Relaxed structures from a DFT study of a Si vacancy near the interface of SiO2 on relaxed Si0.75Ge0.25(001)

They can include metastable forms and reference structures, such as a clean host or a free molecule. Learned potentials proposed many of the starting structures, and made any amorphous part.

A periodic cell (Ge24H4O72Si111, charge -3, net moment 1 μB), relaxed in r2SCAN:
211
Lattice="10.9898 0 0 0 10.9898 0 0.0872 0.6446 30.3031" pbc="T T T"
H 2.719 8.357 0.024
O 10.629 5.253 0.098
O 10.922 0.401 0.3
O 5.293 9.141 0.425
O 3.506 10.978 0.384
Ge 6.604 1.235 0.57
Ge 1.723 7.343 0.578
Si 4.702 4.739 0.737
Si 6.576 6.297 0.752
Si 9.874 10.229 0.818
Si 0.962 1.56 0.858
Si 9.511 4.388 0.91
Si 5.767 8.262 1.749
Si 2.743 0.424 1.824
Si 2.881 5.728 1.916
Si 5.596 2.938 1.971
Si 0.113 8.534 1.96
Si 8.21 0.24 2.079
Si 10.832 3 2.208
Si 8.221 5.691 2.275
Si 4.145 1.638 3.297
Si 1.45 4.368 3.302
Si 4.213 7.141 3.253
Si 6.943 9.694 3.298
Si 1.547 9.866 3.269
Si 9.694 7.177 3.356
Si 9.531 1.591 3.511
Si 6.938 4.19 3.497
Ge 5.509 0.147 4.637
Ge 0.071 0.188 4.705
Si 2.8 2.998 4.702
Ge 0.063 5.73 4.716
Ge 5.508 5.685 4.706
Si 2.86 8.488 4.676
Si 8.339 8.481 4.759
Si 8.288 2.948 4.924
Ge 1.426 1.644 6.138
Si 4.125 4.338 6.134
Ge 1.465 7.138 6.118
Ge 6.957 7.064 6.119
Si 4.161 9.821 6.111
Si 9.698 9.81 6.145
Ge 6.879 1.521 6.17
Si 9.686 4.359 6.18
Si 2.8 0.196 7.489
Si 8.334 0.183 7.516
Si 5.507 2.966 7.502
Si 2.78 5.696 7.52
Si 8.357 5.744 7.546
Si 11.002 8.43 7.536
Si 5.545 8.465 7.469
Si 0.088 3.057 7.57
Si 4.128 1.606 8.849
Si 9.672 1.625 8.843
Si 6.972 4.296 8.827
Si 4.155 7.11 8.825
Si 1.46 9.774 8.849
Si 6.949 9.789 8.835
Si 9.809 6.95 8.947
Si 1.348 4.504 8.982
Si 8.341 8.399 10.14
Si 2.769 3.025 10.188
Si 8.394 3.028 10.238
Ge 5.532 5.676 10.17
Ge 0.06 11.18 10.203
Ge 5.539 11.181 10.213
Si 2.742 8.351 10.257
Ge 1.172 6.653 11.236
Ge 9.933 4.553 11.38
Si 4.151 9.754 11.543
Si 9.651 9.754 11.542
Ge 1.461 1.625 11.627
Ge 6.999 1.623 11.58
Si 4.156 4.306 11.59
Ge 6.951 7.067 11.585
Si 11.023 8.277 12.75
Si 5.575 3.007 12.94
Si 2.73 5.641 12.901
Si 8.334 5.609 12.881
Si 5.504 8.416 12.95
Si 2.865 11.157 12.922
Si 8.352 11.153 12.938
Si 11.011 3.014 12.96
Si 1.366 9.712 14.053
Si 9.661 6.984 14.227
Si 4.265 1.59 14.267
Si 9.693 1.597 14.284
Si 6.901 4.42 14.323
Si 4.064 7.018 14.254
Si 6.983 9.737 14.255
Si 1.467 4.255 14.38
Si 2.648 8.4 15.518
Si 8.297 3.007 15.585
Si 8.354 8.366 15.62
Ge 0.094 11.103 15.571
Ge 5.691 11.163 15.632
Si 2.829 2.82 15.723
Ge 0.081 5.721 15.751
Ge 5.464 5.813 15.76
Ge 3.752 10.126 16.662
Si 2.017 0.8 16.799
Si 10.135 9.328 16.817
Si 0.886 7.682 16.933
Si 7.119 1.583 16.97
Si 4.201 4.237 17.046
Ge 9.752 4.146 17.122
Si 6.892 7.245 17.107
H 10.743 3.095 17.644
O 8.344 0.981 17.935
O 7.516 6.142 18.14
H 3.929 9.728 18.121
Si 5.473 2.635 18.224
O 3.278 5.04 18.212
O 6.325 8.399 18.177
O 9.749 9.77 18.387
O 1.85 0.662 18.488
O 1.123 7.571 18.606
O 4.356 1.505 18.678
Si 8.738 5.406 18.887
Si 8.851 10.932 19.047
Si 2.909 1.489 19.384
O 2.226 2.933 19.446
Si 2.36 4.508 19.425
O 0.865 5.086 19.356
O 9.755 6.567 19.449
Si 0.367 6.597 19.642
Si 6.478 9.059 19.635
O 6.067 3.143 19.663
O 7.509 10.294 19.706
O 9.73 0.7 20.211
O 8.085 4.723 20.234
O 5.031 9.59 20.191
Si 6.627 4.212 20.704
O 5.55 5.415 20.841
O 7 7.983 20.759
O 3.166 1.029 20.914
O 2.971 4.912 20.869
O 3.796 7.383 20.883
O 0.748 6.935 21.185
Si 4.119 5.886 21.397
Si 4.211 8.859 21.383
Si 10.285 11.304 21.677
O 2.891 9.644 21.869
O 9.979 9.732 21.875
O 0.879 0.485 21.958
O 6.769 3.463 22.13
Si 2.465 11.198 22.098
Si 6.751 8.027 22.356
O 5.277 8.673 22.619
Si 0.443 6.649 22.733
O 9.485 1.147 22.812
O 6.882 6.536 22.945
O 4.065 5.854 23.014
O 10.933 5.157 23.134
O 7.842 8.92 23.134
O 10.134 7.498 23.151
Si 9.451 8.936 23.163
O 3.005 0.617 23.571
Si 6.364 3.106 23.64
O 1.762 6.986 23.625
O 5.014 2.241 23.744
Si 9.083 1.849 24.207
Si 3.116 6.331 24.235
O 7.517 2.175 24.256
O 9.933 3.189 24.381
Si 10.053 4.781 24.447
Si 7.051 5.878 24.41
O 6.216 4.49 24.479
O 9.889 9.577 24.545
Si 3.95 1.404 24.622
O 8.607 5.495 24.565
O 2.8 5.044 25.144
O 3.897 7.417 25.144
O 3.039 2.461 25.43
O 9.366 0.93 25.497
O 6.494 6.953 25.499
O 4.671 11.44 25.73
O 10.845 5.193 25.785
Si 10.066 10.512 25.81
O 0.668 10.695 26.011
Si 3.171 3.877 26.186
Si 5.128 7.53 26.201
O 5.226 9.074 26.684
O 4.62 4.068 26.87
O 9.408 9.843 27.127
Si 4.501 10.486 27.051
O 2.912 10.276 27.276
O 2.168 3.906 27.422
Si 10.583 5.156 27.377
Si 1.438 10.885 27.423
O 4.858 6.607 27.498
O 9.085 5.672 27.713
O 1.374 1.453 27.776
O 10.727 3.632 27.957
Si 5.152 5.09 28.013
O 0.68 6.18 28.021
O 6.725 4.742 28.105
Si 1.189 2.967 28.278
O 5.065 11.11 28.445
O 0.629 10.035 28.53
Si 10.06 9.553 28.584
Si 7.958 5.461 28.859
O 10.097 8.001 28.964
Si 0.33 6.998 29.393
O 4.454 4.934 29.457
O 7.377 6.839 29.518
H 7.387 2.399 29.621
O 9.25 10.357 29.714
O 1.565 3.036 29.831
O 8.568 4.501 30.023
Si 5.073 11.249 30.105

A periodic cell (Ge24H4O72Si111, charge -4), relaxed in r2SCAN:
211
Lattice="10.9898 0 0 0 10.9898 0 0.0872 0.6446 30.3031" pbc="T T T"
H 2.685 8.336 0.026
O 10.593 5.226 0.09
O 10.902 0.375 0.295
O 5.281 9.123 0.421
O 3.486 10.96 0.387
Ge 6.593 1.224 0.582
Ge 1.705 7.317 0.604
Si 4.687 4.719 0.738
Si 6.555 6.28 0.745
Si 9.852 10.208 0.831
Si 0.939 1.535 0.864
Si 9.481 4.359 0.919
Si 2.725 0.41 1.833
Si 5.756 8.243 1.754
Si 2.867 5.695 1.932
Si 5.576 2.924 1.979
Si 0.079 8.504 1.973
Si 8.187 0.209 2.095
Si 10.81 2.973 2.214
Si 8.188 5.664 2.276
Si 4.133 1.618 3.306
Si 1.424 4.345 3.315
Si 4.214 7.11 3.265
Si 6.912 9.666 3.31
Si 1.526 9.838 3.268
Si 9.658 7.144 3.37
Si 9.504 1.569 3.526
Si 6.913 4.17 3.523
Ge 0.052 0.151 4.706
Ge 5.525 0.162 4.659
Si 2.81 3.002 4.71
Ge 10.988 5.674 4.733
Si 2.848 8.468 4.673
Ge 5.492 5.667 4.755
Si 8.286 8.428 4.777
Si 8.263 2.919 4.949
Ge 1.437 1.602 6.095
Ge 1.427 7.103 6.081
Si 4.158 9.811 6.094
Si 9.651 9.787 6.136
Si 4.173 4.267 6.194
Si 9.582 4.373 6.247
Ge 6.988 6.97 6.205
Ge 6.801 1.591 6.254
Si 5.52 8.43 7.443
Si 2.833 0.213 7.478
Si 8.303 0.19 7.489
Si 11.01 2.955 7.472
Si 2.793 5.699 7.46
Si 10.992 8.412 7.506
Si 5.739 3.23 7.726
Si 8.019 5.371 7.777
Si 4.217 1.676 8.742
Si 9.542 6.975 8.741
Si 1.423 4.306 8.802
Si 4.179 7.046 8.83
Si 1.435 9.798 8.795
Si 6.918 9.786 8.798
Si 9.625 1.618 8.856
Ge 5.704 5.433 9.818
Si 8.17 3.144 9.92
Si 2.832 2.973 10.149
Si 8.264 8.402 10.141
Ge 5.544 0.235 10.152
Ge 10.96 5.645 10.153
Si 2.817 8.441 10.153
Ge 0.035 11.174 10.168
Ge 7.026 1.68 11.491
Si 9.586 4.204 11.503
Si 4.203 4.381 11.458
Ge 1.424 7.025 11.533
Ge 6.824 6.98 11.451
Si 4.183 9.805 11.533
Si 9.607 9.774 11.506
Ge 1.456 1.622 11.567
Si 8.267 5.65 12.839
Si 10.961 8.398 12.842
Si 5.548 3.031 12.854
Si 11.024 2.994 12.95
Si 2.8 5.599 12.915
Si 5.518 8.405 12.904
Si 2.859 11.191 12.903
Si 8.306 11.171 12.901
Si 1.371 9.787 14.091
Si 4.269 1.628 14.231
Si 9.63 6.975 14.217
Si 4.075 7.055 14.246
Si 6.968 9.738 14.226
Si 9.657 1.596 14.261
Si 6.871 4.407 14.28
Si 1.446 4.278 14.374
Si 2.641 8.42 15.518
Si 8.272 3.015 15.564
Si 8.334 8.372 15.605
Ge 0.07 11.154 15.592
Ge 5.68 11.18 15.598
Si 2.829 2.84 15.701
Ge 0.059 5.738 15.749
Ge 5.468 5.82 15.733
Ge 3.745 10.155 16.651
Si 2.009 0.829 16.797
Si 10.117 9.346 16.798
Si 0.871 7.704 16.922
Si 7.105 1.586 16.954
Si 4.204 4.246 17.028
Ge 9.723 4.157 17.104
Si 6.887 7.248 17.094
H 10.719 3.111 17.632
O 8.326 0.988 17.934
H 3.924 9.762 18.113
Si 5.47 2.643 18.21
O 3.287 5.052 18.203
O 7.489 6.15 18.15
O 6.309 8.406 18.16
O 9.727 9.771 18.375
O 1.844 0.68 18.488
O 1.097 7.593 18.6
O 4.351 1.517 18.673
Si 8.718 5.409 18.88
Si 8.834 10.934 19.039
O 0.864 5.099 19.326
Si 2.907 1.503 19.381
O 2.224 2.948 19.441
Si 2.359 4.523 19.408
O 9.74 6.565 19.445
Si 0.352 6.603 19.628
Si 6.463 9.058 19.619
O 6.06 3.144 19.658
O 7.497 10.29 19.704
O 9.717 0.695 20.208
O 8.073 4.727 20.233
O 5.018 9.593 20.18
Si 6.618 4.208 20.701
O 6.976 7.975 20.742
O 5.535 5.406 20.848
O 3.165 1.044 20.912
O 2.953 4.924 20.86
O 3.788 7.384 20.88
O 0.734 6.926 21.175
Si 4.106 5.887 21.397
Si 4.2 8.863 21.373
Si 10.281 11.31 21.672
O 0.877 0.5 21.944
O 2.88 9.652 21.854
O 9.989 9.737 21.882
O 6.769 3.454 22.125
Si 2.462 11.207 22.091
Si 6.737 8.025 22.34
O 5.267 8.677 22.609
Si 0.431 6.647 22.726
O 9.485 1.153 22.809
O 6.871 6.538 22.938
O 4.047 5.853 23.014
O 10.922 5.158 23.134
O 10.122 7.499 23.139
O 7.832 8.926 23.101
Si 9.439 8.937 23.157
O 3.003 0.614 23.565
Si 6.361 3.099 23.636
O 1.75 6.99 23.614
O 5.013 2.232 23.737
Si 9.082 1.848 24.21
Si 3.099 6.331 24.236
O 7.513 2.167 24.253
O 9.921 3.193 24.381
Si 7.041 5.879 24.404
O 6.212 4.487 24.466
Si 10.044 4.785 24.451
Si 3.945 1.402 24.623
O 8.598 5.501 24.555
O 9.845 9.564 24.553
O 2.773 5.047 25.143
O 3.884 7.417 25.14
O 3.03 2.469 25.408
O 9.371 0.926 25.493
O 6.478 6.954 25.487
O 4.661 11.444 25.733
O 10.835 5.199 25.786
Si 10.052 10.498 25.817
O 0.657 10.661 25.998
Si 3.155 3.878 26.184
Si 5.115 7.529 26.202
O 5.217 9.074 26.674
O 4.608 4.076 26.851
O 9.394 9.839 27.133
Si 4.49 10.485 27.059
O 2.9 10.264 27.258
O 2.159 3.886 27.422
Si 10.573 5.147 27.384
Si 1.425 10.867 27.414
O 4.846 6.603 27.491
O 1.355 1.441 27.74
O 9.071 5.655 27.705
O 10.714 3.613 27.936
Si 5.142 5.083 28.011
O 0.673 6.159 28.031
O 6.714 4.734 28.083
Si 1.173 2.946 28.274
O 5.047 11.104 28.45
O 0.619 10.024 28.522
Si 10.05 9.538 28.593
Si 7.944 5.444 28.858
O 10.094 7.982 28.947
O 4.439 4.919 29.445
Si 0.317 6.977 29.412
O 7.363 6.823 29.504
H 7.366 2.37 29.617
O 9.235 10.336 29.716
O 1.543 3.001 29.823
O 8.548 4.475 30.012
Si 5.06 11.238 30.123

A periodic cell (Ge24H4O72Si111, charge -4), relaxed in r2SCAN:
211
Lattice="10.9898 0 0 0 10.9898 0 0.0872 0.6446 30.3031" pbc="T T T"
H 2.704 8.314 0.02
O 10.606 5.212 0.095
O 10.915 0.367 0.29
O 5.286 9.107 0.413
O 3.488 10.937 0.377
Ge 6.591 1.204 0.561
Ge 1.714 7.303 0.592
Si 4.692 4.708 0.742
Si 6.559 6.267 0.753
Si 9.864 10.2 0.822
Si 0.951 1.524 0.86
Si 9.491 4.348 0.914
Si 5.754 8.235 1.749
Si 2.733 0.387 1.823
Si 2.877 5.688 1.926
Si 5.582 2.905 1.96
Si 0.095 8.501 1.96
Si 8.198 0.208 2.071
Si 10.817 2.959 2.211
Si 8.201 5.651 2.273
Si 4.141 1.603 3.288
Si 1.438 4.326 3.302
Si 4.211 7.109 3.259
Si 6.93 9.667 3.294
Si 1.536 9.826 3.268
Si 9.675 7.136 3.351
Si 9.523 1.539 3.513
Si 6.918 4.15 3.496
Ge 5.504 0.122 4.643
Ge 0.066 0.137 4.706
Si 2.792 2.959 4.69
Ge 0.039 5.686 4.711
Ge 5.502 5.651 4.717
Si 2.862 8.464 4.68
Si 8.326 8.445 4.75
Si 8.266 2.897 4.916
Ge 1.441 1.579 6.124
Si 4.123 4.29 6.129
Ge 6.938 7.049 6.128
Ge 1.455 7.095 6.096
Si 4.159 9.796 6.125
Si 9.67 9.779 6.144
Ge 6.867 1.489 6.196
Si 9.667 4.301 6.173
Si 2.843 0.201 7.519
Si 5.481 2.933 7.522
Si 11.008 2.91 7.524
Si 8.275 5.633 7.531
Si 2.783 5.674 7.498
Si 0.049 8.429 7.515
Si 5.554 8.468 7.496
Si 8.32 11.124 7.534
Si 1.417 4.276 8.846
Si 9.643 7.037 8.845
Si 4.152 7.09 8.819
Si 4.22 1.52 8.926
Si 9.58 1.604 8.892
Si 6.939 4.216 8.883
Si 1.452 9.799 8.853
Si 6.894 9.831 8.896
Si 2.827 2.945 10.191
Ge 5.498 5.644 10.169
Ge 10.962 5.589 10.231
Si 8.281 8.436 10.172
Si 2.85 8.471 10.229
Ge 11 11.163 10.204
Ge 5.89 0.45 10.461
Ge 7.946 2.614 10.464
Si 4.273 9.871 11.511
Ge 1.443 1.599 11.611
Si 9.534 4.176 11.556
Si 4.174 4.259 11.619
Ge 1.434 7.025 11.56
Ge 6.903 7.058 11.581
Si 9.581 9.791 11.584
Si 8.12 11.238 12.746
Si 5.735 2.911 12.759
Si 8.267 5.622 12.928
Si 10.971 8.405 12.86
Si 2.902 11.187 12.916
Si 10.975 2.95 12.982
Si 2.772 5.594 12.961
Si 5.495 8.445 12.957
Si 1.384 9.8 14.098
Si 9.552 1.518 14.206
Si 4.325 1.677 14.191
Si 9.636 6.99 14.249
Si 7.017 9.758 14.22
Si 6.793 4.37 14.284
Si 4.073 7.049 14.279
Si 1.415 4.246 14.393
Si 8.245 2.997 15.538
Si 2.638 8.427 15.531
Si 8.318 8.37 15.635
Ge 0.046 11.163 15.576
Ge 5.678 11.176 15.579
Si 2.832 2.817 15.693
Ge 0.052 5.728 15.766
Ge 5.465 5.828 15.772
Ge 3.749 10.165 16.656
Si 1.992 0.823 16.796
Si 10.115 9.348 16.801
Si 7.091 1.578 16.949
Si 0.868 7.7 16.929
Si 4.181 4.243 17.028
Ge 9.69 4.14 17.09
Si 6.869 7.255 17.126
H 10.69 3.108 17.635
O 8.311 0.993 17.945
H 3.929 9.763 18.117
Si 5.452 2.636 18.202
O 3.26 5.03 18.214
O 7.456 6.15 18.19
O 6.321 8.428 18.197
O 9.729 9.78 18.381
O 1.829 0.67 18.493
O 1.096 7.574 18.607
O 4.337 1.514 18.688
Si 8.703 5.401 18.878
Si 8.835 10.943 19.042
Si 2.891 1.489 19.388
Si 2.341 4.505 19.423
O 0.845 5.08 19.35
O 9.729 6.556 19.444
O 2.206 2.931 19.485
O 6.046 3.148 19.647
Si 0.34 6.589 19.629
Si 6.474 9.077 19.651
O 7.51 10.306 19.74
O 9.727 0.702 20.211
O 8.078 4.707 20.24
O 5.029 9.607 20.22
Si 6.617 4.199 20.693
O 6.988 7.991 20.775
O 3.146 1.012 20.918
O 2.948 4.924 20.869
O 5.54 5.402 20.857
O 3.799 7.382 20.882
O 0.72 6.92 21.18
Si 4.108 5.883 21.393
Si 4.204 8.857 21.392
Si 10.268 11.292 21.673
O 2.875 9.627 21.88
O 9.953 9.72 21.873
O 0.86 11.453 21.975
O 6.759 3.438 22.119
Si 2.448 11.182 22.099
Si 6.735 8.022 22.368
O 5.26 8.662 22.639
Si 0.418 6.631 22.725
O 9.468 1.131 22.815
O 6.874 6.528 22.949
O 4.048 5.85 23.014
O 10.907 5.14 23.133
O 10.111 7.483 23.149
O 7.825 8.913 23.154
Si 9.433 8.924 23.162
O 2.989 0.599 23.574
Si 6.35 3.086 23.626
O 1.736 6.964 23.623
O 5.002 2.219 23.733
Si 9.066 1.83 24.209
Si 3.092 6.312 24.232
O 7.501 2.16 24.255
O 9.918 3.168 24.389
Si 10.035 4.762 24.45
Si 7.032 5.857 24.406
O 6.196 4.47 24.464
O 9.883 9.559 24.544
Si 3.941 1.384 24.618
O 8.587 5.471 24.572
O 2.779 5.02 25.136
O 3.869 7.394 25.153
O 3.035 2.442 25.429
O 9.344 0.907 25.499
O 6.469 6.924 25.5
O 4.667 11.421 25.724
O 10.83 5.175 25.786
Si 10.053 10.493 25.811
O 0.654 10.684 26.006
Si 3.159 3.86 26.183
Si 5.106 7.507 26.202
O 5.214 9.052 26.674
O 4.608 4.06 26.862
Si 4.49 10.464 27.043
O 9.404 9.815 27.127
O 2.9 10.251 27.254
O 2.159 3.88 27.422
Si 10.572 5.129 27.38
Si 1.429 10.862 27.417
O 4.841 6.591 27.504
O 9.072 5.64 27.714
O 1.37 1.429 27.775
O 10.718 3.6 27.95
Si 5.136 5.072 28.017
O 0.671 6.146 28.026
O 6.709 4.723 28.1
Si 1.181 2.941 28.28
O 5.048 11.082 28.438
O 0.626 10.005 28.52
Si 10.058 9.522 28.585
Si 7.945 5.431 28.863
O 10.096 7.969 28.958
Si 0.322 6.961 29.404
O 4.435 4.908 29.455
O 7.37 6.811 29.518
H 7.365 2.354 29.599
O 9.246 10.324 29.711
O 1.553 3.007 29.832
O 8.552 4.462 30.018
Si 5.06 11.219 30.102

A periodic cell (Ge24H4O72Si111, charge -3, net moment 1 μB), relaxed in r2SCAN:
211
Lattice="10.9898 0 0 0 10.9898 0 0.0872 0.6446 30.3031" pbc="T T T"
H 2.698 8.32 0.039
O 10.6 5.217 0.103
O 10.903 0.356 0.3
O 5.277 9.102 0.437
O 3.492 10.942 0.382
Ge 6.607 1.183 0.589
Ge 1.717 7.294 0.599
Si 4.696 4.691 0.729
Si 6.563 6.255 0.744
Si 9.859 10.181 0.824
Si 0.941 1.518 0.855
Si 9.486 4.342 0.913
Si 2.728 0.391 1.821
Si 5.762 8.213 1.754
Si 2.88 5.671 1.927
Si 5.59 2.894 1.97
Si 0.091 8.481 1.966
Si 8.196 0.165 2.106
Si 10.809 2.951 2.208
Si 8.195 5.643 2.277
Si 4.143 1.589 3.293
Si 1.433 4.317 3.297
Si 4.221 7.082 3.274
Si 6.924 9.615 3.324
Si 1.534 9.817 3.26
Si 9.668 7.125 3.364
Si 9.508 1.543 3.519
Si 6.921 4.146 3.513
Ge 5.524 0.117 4.641
Ge 0.054 0.126 4.694
Si 2.812 2.969 4.687
Ge 0.03 5.667 4.709
Si 2.856 8.448 4.668
Ge 5.497 5.628 4.755
Si 8.296 8.374 4.803
Si 8.267 2.895 4.939
Ge 1.457 1.563 6.076
Ge 1.444 7.087 6.082
Si 4.175 9.77 6.096
Si 9.656 9.768 6.131
Ge 6.797 1.549 6.214
Si 4.157 4.237 6.173
Si 9.64 4.336 6.199
Ge 6.985 6.898 6.242
Si 0.064 2.939 7.446
Si 2.836 0.178 7.468
Si 8.293 0.172 7.472
Si 2.807 5.681 7.464
Si 5.536 8.395 7.464
Si 11.008 8.411 7.499
Si 5.677 3.138 7.66
Si 8.172 5.345 7.776
Si 4.187 1.645 8.743
Si 9.62 1.634 8.793
Si 1.431 4.302 8.804
Si 4.185 7.025 8.847
Si 9.586 6.996 8.77
Si 1.427 9.802 8.796
Si 6.921 9.778 8.802
Si 8.237 3.208 9.911
Ge 5.69 5.426 9.919
Ge 5.541 0.235 10.143
Si 2.831 2.974 10.155
Ge 11.006 5.673 10.166
Si 8.261 8.404 10.151
Si 2.822 8.452 10.161
Ge 11.005 11.2 10.168
Ge 6.99 1.741 11.451
Si 9.606 4.28 11.523
Si 4.164 4.39 11.496
Ge 6.813 7.012 11.483
Si 4.18 9.825 11.539
Si 9.592 9.797 11.503
Ge 1.446 1.636 11.569
Ge 1.433 7.062 11.556
Si 10.951 8.43 12.847
Si 5.533 3.057 12.87
Si 2.781 5.629 12.942
Si 8.258 5.689 12.864
Si 5.506 8.438 12.92
Si 2.85 11.209 12.907
Si 8.294 11.226 12.869
Si 11.015 3.008 12.951
Si 1.366 9.808 14.097
Si 4.257 1.646 14.237
Si 9.624 7.012 14.231
Si 6.955 9.792 14.214
Si 9.643 1.62 14.262
Si 6.865 4.429 14.293
Si 4.071 7.079 14.263
Si 1.424 4.307 14.384
Si 2.631 8.442 15.529
Si 8.266 3.037 15.574
Si 8.321 8.421 15.595
Ge 0.061 11.174 15.588
Ge 5.668 11.208 15.608
Si 2.814 2.863 15.699
Ge 5.463 5.84 15.744
Ge 11.031 5.764 15.762
Ge 3.735 10.178 16.657
Si 1.997 0.853 16.796
Si 10.106 9.371 16.802
Si 0.86 7.728 16.933
Si 7.098 1.608 16.965
Si 4.192 4.264 17.031
Ge 9.72 4.173 17.115
Si 6.88 7.284 17.091
H 10.724 3.125 17.619
O 8.321 1.008 17.934
O 7.511 6.184 18.121
H 3.917 9.787 18.117
Si 5.454 2.656 18.215
O 3.279 5.074 18.198
O 6.3 8.429 18.159
O 9.716 9.793 18.373
O 1.827 0.701 18.48
O 1.086 7.616 18.605
O 4.334 1.527 18.662
Si 8.714 5.432 18.884
Si 8.825 10.955 19.046
O 0.86 5.12 19.315
Si 2.893 1.518 19.38
O 2.219 2.966 19.425
Si 2.353 4.541 19.407
O 9.737 6.581 19.454
Si 0.349 6.62 19.637
Si 6.453 9.076 19.625
O 6.036 3.163 19.657
O 7.485 10.311 19.7
O 9.71 0.712 20.21
O 8.053 4.743 20.219
O 5.006 9.605 20.179
Si 6.605 4.221 20.706
O 6.971 7.99 20.739
O 3.149 1.055 20.907
O 2.948 4.934 20.858
O 5.527 5.42 20.853
O 3.78 7.394 20.875
O 0.74 6.933 21.181
Si 4.096 5.901 21.401
Si 4.191 8.872 21.374
Si 10.273 11.316 21.676
O 2.87 9.661 21.848
O 0.868 0.509 21.947
O 9.982 9.742 21.872
O 6.765 3.455 22.12
Si 2.453 11.215 22.091
Si 6.733 8.035 22.341
O 5.26 8.684 22.606
Si 0.425 6.652 22.732
O 9.474 1.154 22.812
O 6.874 6.548 22.934
O 4.035 5.865 23.015
O 10.92 5.159 23.131
O 10.107 7.499 23.127
O 7.827 8.939 23.1
Si 9.434 8.941 23.151
O 3.002 0.617 23.562
Si 6.36 3.102 23.635
O 1.739 6.996 23.627
O 5.018 2.225 23.737
Si 9.082 1.849 24.216
Si 3.09 6.335 24.243
O 7.518 2.186 24.259
O 9.938 3.185 24.388
Si 10.045 4.779 24.448
Si 7.04 5.879 24.397
O 6.198 4.495 24.455
O 8.593 5.485 24.549
O 9.858 9.564 24.544
Si 3.947 1.399 24.621
O 2.768 5.044 25.143
O 3.882 7.412 25.15
O 3.031 2.466 25.407
O 9.364 0.918 25.496
O 6.481 6.95 25.486
O 4.658 11.438 25.735
O 10.834 5.201 25.782
Si 10.054 10.493 25.812
O 0.658 10.66 26.002
Si 3.155 3.874 26.179
Si 5.12 7.523 26.203
O 5.223 9.068 26.675
O 4.61 4.073 26.844
O 9.399 9.823 27.128
Si 4.493 10.475 27.055
O 2.904 10.252 27.265
O 2.165 3.879 27.424
Si 10.576 5.135 27.377
Si 1.429 10.857 27.415
O 4.859 6.599 27.498
O 9.076 5.645 27.709
O 1.364 1.428 27.752
O 10.717 3.601 27.931
Si 5.145 5.075 28.004
O 0.677 6.142 28.035
O 6.715 4.716 28.089
Si 1.177 2.937 28.269
O 0.622 10.011 28.524
O 5.055 11.084 28.453
Si 10.055 9.522 28.585
Si 7.949 5.427 28.854
O 10.101 7.969 28.955
O 4.442 4.904 29.442
Si 0.321 6.96 29.409
O 7.371 6.805 29.511
H 7.409 2.329 29.642
O 9.237 10.315 29.715
O 1.539 2.994 29.824
O 8.552 4.459 30.012
Si 5.064 11.212 30.118
